Calculated properties

At the hybrid DFT (HSE06) level, a V(Ga) center in β-gallium sesquioxide (Ga site in a shell of 4 O, mean radius 1.84 Å, charge states -2 and -3 with net moments of 1 μB and 0 μB respectively, the -3 state being metastable) (remark: one charge is never the lowest (negative U); an unsure charge correction) shows a mass-weighted displacement ΔQ between charge states -2 and -3 of 2.45 amu^½ Å and a largest single-atom relaxation between charge states -2 and -3 of 0.18 Å. According to scalar-relativistic Hartree-Fock, an isolated pair of neutral Mn and Pt atoms (lowest electronic state found, relative to the separate atoms) (remark: not checked against measurements) has an interaction potential at an internuclear distance of 0.7 Å of 731.4 eV, an interaction potential at an internuclear distance of 0.8 Å of 417.2 eV and an interaction potential at an internuclear distance of 0.9 Å of 247.8 eV. At the RPBE//r²SCAN+rVV10 level, the reaction O-Ti(OiPr)3* + H2O → O-Ti(OH)(OiPr)2* + iPrOH (co-reactant's ligand exchange; following O-H* + Ti(OiPr)4 → O-Ti(OiPr)3* + iPrOH; the grafted Ti is bonded to one O and one OH of the surface) on hydroxylated TiO₂ (anatase) (001), 4.7 terminal OH/nm^2 (1.28 nm² surface cell) (remark: not checked against measurements; other bonds change too) shows a reaction energy with both reactants and products at infinite separation of -0.42 eV, an energy of reaction from isolated reactants to adsorbed products, before any product desorbs of 0.09 eV and a desorption energy of the volatile product of -0.51 eV. According to DFT (PBEsol), a V(La) center in lanthanum disilicide (I4₁/amd, no. 141) (remark: the same calculation in r2SCAN missed its lab check on diffusion in compounds; a lower path may exist) has a migration barrier perpendicular to the c axis of 3.42 eV, a Q⊥c (formation plus migration), stoichiometric crystal at 300 °C of 4.33 eV, a migration barrier along c of 3.42 eV and a Q∥c (formation plus migration), stoichiometric crystal at 300 °C of 4.33 eV.